intermetallic UPtIn (P6₃/mmc) by PBE => total magnetic moment per atom 0.88 Bohr magnetons per atom; vs measured: UPtIn (Fe2P type, P-62m): saturation moment per atom = 0.0833 μB (polycrystal, 4.2 K, spontaneous moment)
YLF (F₄LiY) by r²SCAN+rVV10 => total magnetic moment per atom 0.00 Bohr magnetons per atom
CrSbS (P213) by r²SCAN+rVV10 => total magnetic moment per atom 1.00 Bohr magnetons per atom
IO₄Tl (I4₁/a) by HSE06 => total magnetic moment per atom 0.00 Bohr magnetons per atom
HfBr3 (P63/mcm) by rVV10 => total magnetic moment per atom 0.00 Bohr magnetons per atom
B₂EuHfO₆ (R3̄) by r2SCAN (remark: the magnetic order is undecided) => total magnetic moment per atom 0.70 Bohr magnetons per atom
NiBe₇B (nickel beryllium boride) (R3m) by r2SCAN => total magnetic moment per atom 0.00 Bohr magnetons per atom
Na2CrMoS4 (R-3m) by r2SCAN => total magnetic moment per atom 0.00 Bohr magnetons per atom
Tb₂HfB₆ (terbium hafnium boride) (P6/mmm) by PBE (remark: 4f moments left out) => total magnetic moment per atom 0.00 Bohr magnetons per atom
Y₄P₃ (yttrium phosphide) (R3̄m) by r²SCANh => total magnetic moment per atom 0.00 Bohr magnetons per atom
V₂Re₃B₃ (vanadium rhenium boride) (I4cm) by r2SCAN => total magnetic moment per atom 0.00 Bohr magnetons per atom
PaRhAs (P63/mmc) by r2SCAN => total magnetic moment per atom 0.32 Bohr magnetons per atom
intermetallic Ho₃Au₄ (R3̄) by PBE (remark: 4f moments left out) => total magnetic moment per atom 0.00 Bohr magnetons per atom
BaMnSbAs (P4/nmm) by r2SCAN => total magnetic moment per atom 0.00 Bohr magnetons per atom
CaBi₂Cl₂ (calcium bismuth chloride) (P3̄m1) by r²SCAN+rVV10 => total magnetic moment per atom 0.00 Bohr magnetons per atom
EuIrSb (I41md) by r2SCAN => total magnetic moment per atom 0.00 Bohr magnetons per atom
NaNi₃GaO₅ (sodium nickel gallium oxide) (P2₁/m) by r2SCAN => total magnetic moment per atom 0.00 Bohr magnetons per atom
Cd₂Mn₃O₈ (cadmium manganese oxide) (C2/m) by r2SCAN => total magnetic moment per atom 0.00 Bohr magnetons per atom
HN₂O₂Ti₃ (P3̄m1) by PBE => total magnetic moment per atom 0.00 Bohr magnetons per atom
La₂ScAlO₆ (lanthanum scandium aluminum oxide) (C2/m) by r2SCAN => total magnetic moment per atom 0.00 Bohr magnetons per atom
c-Si by r2SCAN => total magnetic moment per atom 0.00 Bohr magnetons per atom
CrIr2O6 (P42/mnm) by r²SCAN+U => total magnetic moment per atom 0.00 Bohr magnetons per atom
Br₄SeW (I4) by r²SCAN+rVV10 => total magnetic moment per atom 0.00 Bohr magnetons per atom
Fe₃PtB (iron platinum boride) (Pm3̄m) by r2SCAN => total magnetic moment per atom 1.71 Bohr magnetons per atom